Computed values

BaHgSe2 [Cmc21] by r2SCAN → computed Kane energy E_P of the lowest direct interband transition 1.83 eV, computed absorption onset relative to the band gap 0.03 eV
BaWO2F4 [Cm], gap: HSE06, wavelength: 589, thickness: 500 by r2SCAN → computed Kane energy E_P of the lowest direct interband transition 0.00 eV
hexagonal antiperovskite Ba3SbN [#194] by r2SCAN → computed Kane energy E_P of the lowest direct interband transition 0.00 eV
RbCuTiTe3 [C2221] by r2SCAN → computed Kane energy E_P of the lowest direct interband transition 0.32 eV
rhombohedral GaGeSiP [#160] by r2SCAN → computed Kane energy E_P of the lowest direct interband transition 0.03 eV
monoclinic Li3LaSbAs [#10], gap: G0W0, wavelength: 1064, thickness: 500 by r2SCAN → computed Kane energy E_P of the lowest direct interband transition 0.99 eV
triclinic K22Si10O21 [#1] by r2SCAN → computed Kane energy E_P of the lowest direct interband transition 0.27 eV
triclinic K2Au2SnS4 [#2] by r2SCAN+rVV10 → computed Kane energy E_P of the lowest direct interband transition 0.00 eV
triclinic Sr(HF)2(HF2)F [#1], gap: G0W0, wavelength: 150, thickness: 500 by r2SCAN → computed Kane energy E_P of the lowest direct interband transition 0.59 eV
orthorhombic Sr3NbSb3O [#62], gap: HSE06, wavelength: 589, thickness: 100 by r2SCAN → computed Kane energy E_P of the lowest direct interband transition 0.36 eV
orthorhombic NaCa3SnSb [#31], gap: G0W0, wavelength: 700, thickness: 500 by r2SCAN → computed Kane energy E_P of the lowest direct interband transition 1.90 eV
monoclinic NbBrCl3 [#12] by r2SCAN+rVV10 → computed Kane energy E_P of the lowest direct interband transition 0.03 eV
rhombohedral ScGaP2 [#160] by r2SCAN → computed Kane energy E_P of the lowest direct interband transition 0.01 eV
BaAg2S2 [P-3m1], gap: HSE06, wavelength: 589, thickness: 500 by r2SCAN → computed Kane energy E_P of the lowest direct interband transition 2.97 eV
orthorhombic bismuth selenobromide [#31] by r2SCAN+rVV10 → computed Kane energy E_P of the lowest direct interband transition 0.41 eV, computed absorption onset relative to the band gap 0.25 eV
monoclinic Ba2Zn2As2O [#12] by r2SCAN → computed Kane energy E_P of the lowest direct interband transition 0.00 eV, computed absorption onset relative to the band gap 0.51 eV
monoclinic BaYAgO3 [#12] by r2SCAN → computed Kane energy E_P of the lowest direct interband transition 0.38 eV
CsKTe3 [Imm2] by r2SCAN+rVV10 → computed Kane energy E_P of the lowest direct interband transition 0.00 eV
tetragonal Ba2HfS4 [#139] by r2SCAN → computed Kane energy E_P of the lowest direct interband transition 0.00 eV
trigonal Li3YBi2Se2S4 [#164] by r2SCAN+D4 → computed Kane energy E_P of the lowest direct interband transition 0.75 eV, computed absorption onset relative to the band gap 0.43 eV
KAgBeF4 [I-4] by r2SCAN+rVV10 → computed Kane energy E_P of the lowest direct interband transition 0.05 eV
MgBe2Cl6 [C2], gap: HSE06, wavelength: 589, thickness: 500 by r2SCAN+rVV10 → computed Kane energy E_P of the lowest direct interband transition 5.50 eV
hexagonal BaThN2 [#194] by r2SCAN+rVV10 → computed Kane energy E_P of the lowest direct interband transition 0.20 eV
monoclinic antimony telluroiodide [#12] by r2SCAN+D4 → computed Kane energy E_P of the lowest direct interband transition 0.00 eV, computed absorption onset relative to the band gap 0.46 eV
Na4AsH [I41/a] by r2SCAN → computed Kane energy E_P of the lowest direct interband transition 0.93 eV, computed absorption onset relative to the band gap 0.16 eV
HgSiSe3 [C2221] by r2SCAN+rVV10 → computed Kane energy E_P of the lowest direct interband transition 3.06 eV, computed absorption onset relative to the band gap 0.24 eV
rhombohedral barium titanate [#160], gap: G0W0, wavelength: 589, thickness: 500 by r2SCAN+rVV10 → computed Kane energy E_P of the lowest direct interband transition 0.26 eV
orthorhombic antimony sulfobromide [#62] by r2SCAN+D4 → computed Kane energy E_P of the lowest direct interband transition 0.25 eV
orthorhombic cesium germanium bromide [#26] by r2SCAN+rVV10 → computed Kane energy E_P of the lowest direct interband transition 4.37 eV, computed absorption onset relative to the band gap 0.13 eV
KSnBr3 [Cmcm] by r2SCAN+rVV10 → computed Kane energy E_P of the lowest direct interband transition 2.01 eV
orthorhombic germanium disulfide [#26] by r2SCAN+rVV10 → computed Kane energy E_P of the lowest direct interband transition 0.00 eV
tetragonal KInTe2 [#140] by r2SCAN+rVV10 → computed Kane energy E_P of the lowest direct interband transition 0.00 eV